| Compound | System | Method | Remark | Result |
|---|---|---|---|---|
| S-for-anion substituted Pca21 ZrO2, 1.56% of the anion sites | polar–spacer layer exchange pathway, uniform ferroelectric switching in a Zr32O63S supercell at zero stress | PBEsol | not checked against measurements | energy difference between the reversed and initial states at fixed dopant positions 20.1 meV per formula unit; P_s = ΔP/2 along the c axis 53.8 μC/cm2 |
| Pca2₁ Hf0.75Zr0.25O2 with 3.12% Ba on cation sites, compensated by vacancies on 1.56% of O sites | stress-free, one SQS (Hf23Zr8BaO63), homogeneous switching, polar layers become spacers and spacers become polar | r²SCAN+rVV10 | not checked against measurements | energy difference between the reversed and initial states at fixed dopant positions 29.2 meV per formula unit; P_s = ΔP/2 along the c axis 48.9 μC/cm2 |
| polar orthorhombic (Pca21) ZrO2 with N on 3.12% of the anion sites and compensating vacancies on 1.56% of the O sites | (001) film at +2% biaxial strain, Zr32O61N2 cell, uniform polarization reversal through the tetragonal structure | r²SCAN+rVV10 | not checked against measurements; the tetragonal structure is distorted | energy difference between the reversed and initial states at fixed dopant positions 9.6 meV per formula unit; P_s = ΔP/2 along the c axis 41.8 μC/cm2 |
| polar orthorhombic HfO2 (space group Pca2_1) with 6.25% of the cations replaced by Y and 6.25% by Nb | biaxially strained (+2%) (001) film, single Hf28Y2Nb2O64 SQS, coherent polarization reversal by exchange of the polar and nonpolar spacer layers | r²SCAN+rVV10 | not checked against measurements | energy difference between the reversed and initial states at fixed dopant positions -1.6 meV per formula unit; P_s = ΔP/2 along the c axis 45.7 μC/cm2 |
| Pca2₁ Hf0.5Zr0.5O2 with 3.12% Ba on cation sites, compensated by vacancies on 1.56% of O sites | biaxially strained (+1%) (111) film, single Zr16Hf15BaO63 SQS, coherent polarization reversal by exchange of the polar and nonpolar spacer layers | r²SCAN+rVV10 | not checked against measurements | energy difference between the reversed and initial states at fixed dopant positions 23.2 meV per formula unit; P_s = ΔP/2 along the c axis 47.3 μC/cm2; projection of the spontaneous electric polarisation onto the film normal 27.2 μC/cm2 |
| Pca2₁ HfO2 with 6.25% Ho on cation sites, compensated by vacancies on 1.56% of O sites | stress-free, one SQS (Hf30Ho2O63), homogeneous switching, polar layers become spacers and spacers become polar | PBEsol | not checked against measurements | energy difference between the reversed and initial states at fixed dopant positions 16.3 meV per formula unit; P_s = ΔP/2 along the c axis 49.3 μC/cm2 |
| polar orthorhombic (Pca21) ZrO2 with Y on 6.25% of the cation sites and H on 3.12% of the anion sites | stress-free, one quasi-random Zr30Y2O62H2 cell, uniform polarization reversal with the polar and spacer layers swapping roles | PBEsol | not checked against measurements | energy difference between the reversed and initial states at fixed dopant positions 22.9 meV per formula unit; P_s = ΔP/2 along the c axis 51.3 μC/cm2 |
| wurtzite GaN doped with 16.7% Sb on the cation sites | unstressed, one Ga40Sb8N48 SQS, uniform polarity inversion across the flat-layer hexagonal state | r2SCAN | not checked against measurements; an electronic state is unsure; a structure has almost no gap, so the k-mesh may be too coarse | energy difference between the reversed and initial states at fixed dopant positions 9.8 meV per formula unit |
| wurtzite AlN doped with 4.17% Sb on the cation sites | unstressed, one Al46Sb2N48 SQS, uniform polarity inversion across the flat-layer hexagonal state | LDA | not checked against measurements | energy difference between the reversed and initial states at fixed dopant positions -1.4 meV per formula unit |
| polar Pca2₁ phase of Hf0.5Zr0.5O2 with 6.25 cat.% Sc and H on 3.12% of anion sites | stress-free, one SQS (Hf15Zr15Sc2O62H2), homogeneous switching, polar layers become spacers and spacers become polar | r²SCAN+rVV10 | not checked against measurements | energy difference between the reversed and initial states at fixed dopant positions 20.1 meV per formula unit; P_s = ΔP/2 along the c axis 52.2 μC/cm2 |
| Pca2₁ ZrO2 with 6.25% Ga on cation sites, compensated by vacancies on 1.56% of O sites | biaxially strained (-2%) (001) film, single Zr30Ga2O63 SQS, coherent polarization reversal by exchange of the polar and nonpolar spacer layers | r²SCAN+rVV10 | not checked against measurements | energy difference between the reversed and initial states at fixed dopant positions 30.0 meV per formula unit; P_s = ΔP/2 along the c axis 49.6 μC/cm2 |
| wurtzite Zn0.67Mg0.33O doped with 16.7% Ca on the cation sites | unstressed, one Zn24Mg16Ca8O48 SQS, uniform polarity inversion across the flat-layer hexagonal state | r²SCAN+rVV10 | not checked against measurements | energy difference between the reversed and initial states at fixed dopant positions -4.3 meV per formula unit; P_s = ΔP/2 along the c axis 70.5 μC/cm2 |
| Pca2₁ HfO2 with 6.25% Sn on the cation sites | biaxially strained (-2%) (111) film, single Hf30Sn2O64 SQS, coherent polarization reversal by exchange of the polar and nonpolar spacer layers | LDA | not checked against measurements | energy difference between the reversed and initial states at fixed dopant positions 0.0 meV per formula unit; P_s = ΔP/2 along the c axis 59.9 μC/cm2 |
| polar orthorhombic (Pca21) HfO2 with Gd on 6.25% of the cation sites and compensating vacancies on 1.56% of the O sites | (001) film at +2% biaxial strain, one quasi-random Hf30Gd2O63 cell, uniform polarization reversal through the tetragonal structure | r2SCAN | not checked against measurements; the tetragonal structure is distorted | energy difference between the reversed and initial states at fixed dopant positions 20.8 meV per formula unit; P_s = ΔP/2 along the c axis 39.2 μC/cm2 |
| polar orthorhombic (Pca21) ZrO2 with Al on 6.25% of the cation sites and compensating vacancies on 1.56% of the O sites, with the dopants filling adjacent cation planes in turn, normal to the polar phase's b axis | stress-free, Zr30Al2O63 cell, uniform polarization reversal through the tetragonal structure | r²SCAN+rVV10 | not checked against measurements | energy difference between the reversed and initial states at fixed dopant positions -3.5 meV per formula unit; P_s = ΔP/2 along the c axis 37.0 μC/cm2 |
| Pca2₁ ZrO2 with 6.25% Ce on the cation sites | (001)-oriented film at +3% epitaxial strain, biaxial, one Zr30Ce2O64 special quasirandom structure, uniform switching through the t-phase | LDA | not checked against measurements; the tetragonal structure is no minimum here, so the path may pass by others | energy difference between the reversed and initial states at fixed dopant positions 2.5 meV per formula unit; P_s = ΔP/2 along the c axis 43.7 μC/cm2 |
| polar orthorhombic HfO2 (space group Pca2_1) with 6.25% of the cations replaced by Ca and 6.25% by W | stress-free, one SQS (Hf28Ca2W2O64), homogeneous switching, polar layers become spacers and spacers become polar | r²SCAN+rVV10 | not checked against measurements | energy difference between the reversed and initial states at fixed dopant positions -4.0 meV per formula unit; P_s = ΔP/2 along the c axis 53.7 μC/cm2 |
| polar orthorhombic (Pca21) ZrO2 with Ti on 12.5% of the cation sites | (001) film at +2% biaxial strain, one quasi-random Zr28Ti4O64 cell, uniform polarization reversal with the polar and spacer layers swapping roles | PBEsol | not checked against measurements | energy difference between the reversed and initial states at fixed dopant positions -3.8 meV per formula unit; P_s = ΔP/2 along the c axis 36.7 μC/cm2 |
| polar orthorhombic Hf0.5Zr0.5O2 (space group Pca2_1) with 6.25% of the cations replaced by La and 6.25% by Ta | (001)-oriented film at +2% epitaxial strain, biaxial, one Hf14Zr14La2Ta2O64 special quasirandom structure, uniform switching through the t-phase | r²SCAN+rVV10 | not checked against measurements | energy difference between the reversed and initial states at fixed dopant positions -7.0 meV per formula unit; P_s = ΔP/2 along the c axis 42.3 μC/cm2 |